With RPBE//r2SCAN+rVV10, we obtain for an inhibitor layer of benzenethiol (bound by PhSH → C6H5S* + ½ H2) on bare (110) face of tungsten (1.48 nm² cell) (remark: r2SCAN+rVV10 missed its lab check on layers' densities and losses) a reaction energy per additional molecule on increasing the coverage from 0 to 0.7 nm⁻² of -2.42 eV.